Calculated properties

- amorphous In-Zn mixed oxide with a molar In-to-Zn ratio of 1:2, O atom (bonded to 1 In and 3 Zn; 2.81 Å from the defect) at interstitial H (charge +1; as a hydroxyl; nearest metals Zn at 2.4 Å, Zn at 2.5 Å, Zn at 2.6 Å, In at 2.7 Å and Zn at 3.0 Å): LAK on r2SCAN geometries (remark: such values missed their lab check; a learned potential made the glass) quadrupole coupling C_Q of ¹⁷O 1.94 MHz
- stibnite (Sb₂S₃), Zn_{Sb}, on the 4c site with 6 S neighbours at a mean 2.84 Å: DD-RSH-CAM (remark: this method missed its lab check) highest stable charge 1 e, lowest stable charge -1 e
- the gas-phase oxidative addition W(CO)5 + HBr → WHBr(CO)5: PBE0-D3(BJ)//ωB97X-D3(BJ) (remark: the same calculation in ωB97M-V missed its lab check on transition metals' reaction enthalpies; the path may end in a higher isomer of the product) reaction enthalpy at 298 K -113.4 kJ/mol
- the gas-phase ligand exchange NbI5 + SiH(CH3)3 → NbHI4 + SiI(CH3)3: transition-state theory with Eckart tunneling on PW6B95-D3(BJ)//ωB97X-D3(BJ) (remark: not checked against measurements) log10 of the rate constant in cm³ molecule⁻¹ s⁻¹ (100 °C, high-pressure limit) -19.8, log10 of the rate constant in cm³ molecule⁻¹ s⁻¹ (200 °C, high-pressure limit) -18.9, log10 of the rate constant in cm³ molecule⁻¹ s⁻¹ (300 °C, high-pressure limit) -18.3, log10 of the rate constant in cm³ molecule⁻¹ s⁻¹ (400 °C, high-pressure limit) -17.9
- θ-Al2O3 (C2/m), Mg on Al's site next to Mg on Al's site, charge +1, spin 3/2, on the Al site with 4 O at a mean 1.77 Å and the Al site with 6 O at a mean 1.93 Å, about C1 symmetry, nucleus: Mg with 4 O at 1.85 to 1.93 Å, part of the defect, 1.91 Å from the atom with the most spin: HSE06 (remark: the isotropic part lacks core polarization) principal ²⁵Mg hyperfine value (smallest in size) 2.97 MHz, principal ²⁵Mg hyperfine value (middle in size) 3.14 MHz, principal ²⁵Mg hyperfine value (largest in size) 3.22 MHz
- β-Si₃N₄, Hᵢ-Hᵢ, net spin 1 μB at charge -1 and 0 μB at charge -2, in a metastable form at charge -1: r²SCAN (remark: one charge is never the lowest (negative U); the pair isn't bound at some charges; such energies were too low in their lab check) vertical emission energy if radiative (electron capture at charge -1) 1.63 eV, vertical photoionization energy (electron release from charge -2) 3.83 eV, vertical emission energy if radiative (hole capture at charge -2) 1.16 eV, vertical photoionization energy (hole release from charge -1) 3.36 eV
- gaseous Co(allyl)(CO)2, name: (allyl)dicarbonylcobalt: binary-encounter-Bethe (BEB) theory on Hartree-Fock orbitals with an ωB97M-V threshold (remark: not checked against measurements; its ionization threshold is unsure) total electron-impact ionization cross section at 8 eV 0.0913 Å², total electron-impact ionization cross section at 10 eV 0.457 Å², total electron-impact ionization cross section at 12 eV 0.954 Å², total electron-impact ionization cross section at 15 eV 2.02 Å²
- the gas-phase reaction Hf(MeCp)2(CH3)2 + HOSiH2OSiH2OH → Hf(OSiH2OSiH2OH)(MeCp)2(CH3) + CH4, path: direct proton transfer from the second OH; second reactant: a molecular model of a pair of neighbouring silanols; surface modeled: silica: ωB97M-V//ωB97X-D3(BJ) (remark: not checked against measurements) transition-state enthalpy at 298 K (relative to the separated reactants, singlet path, step 1 of 2) 8.3 kJ/mol
- BSG dielectric containing four boron atoms per 15 silicon atoms (represented by Si₃₀B₈O₇₂), reaction B-O + H2 → B-H + H-O of one molecule with one B-O bond, at one 1.37 Å bond picked for a low transition state, with the attacked B bonded to 3 O, and the leaving O to 1 B and 1 Si at an angle of 125° to the bond: rev-vdW-DF2 on r2SCAN+rVV10 geometries (remark: not checked against measurements; the glass is a bond-switching model) energy of the molecule beside the bond before it reacts (relative to the free gas and the empty glass) -0.08 eV
- F⁻ attack on a Si(OSiH₃)(OH)₂-OSiH₃ cluster representing SiO₂ with Si–O bond rupture in aqueous medium, no further explicit waters, etchant at 1 mol/L, associative path: PBE0-D3(BJ)/SMD//B3LYP-D4 (remark: this method missed its lab check; with so few waters the separated reactants lie too high, so the etchant seems too reactive) Gibbs energy of the reactant complex relative to the separated reactants (25 °C) -44.6 kJ/mol, Gibbs energy of the first transition state relative to the separated reactants (Si-F forms, 25 °C) -20.6 kJ/mol, Gibbs energy of the intermediate relative to the separated reactants (adduct, 25 °C) -47.9 kJ/mol, Gibbs energy of the second transition state relative to the separated reactants (Si-O breaks, 25 °C) -6.9 kJ/mol, Gibbs energy of the product complex relative to the separated reactants (25 °C) -36.6 kJ/mol
- hydroxylated anatase TiO₂ (001) facet with 4.7 singly coordinated OH groups per nm², C atom (in C2H6Ga; bonded to 3 H and Ga; one of 2 alike) of the adsorbed product of the step O-H* + GaMe3 → O-GaMe2* + CH4, coverage 0.78 per nm²: r2SCAN ΔSCF on r2SCAN+rVV10 geometries (remark: its lab check passed, but had no case like this; the real surface's full reconstruction is left out; the product may have lower forms) core-level C 1s binding energy (from the vacuum level of the adsorbate-free surface, calibrated to one measured line) 288.64 eV
- 4H-SiC (P6₃mc), Moᵢ, 4H polytype, charge +3, spin 3/2, about C3v symmetry, nucleus: C with 4 Si at 1.84 to 1.90 Å, 3.97 Å from the atom with the most spin, mean of 3 alike: r2SCAN on HSE06 geometries (remark: the ground state is unsure) net spin on the atom (in its Voronoi cell) 0.022 electrons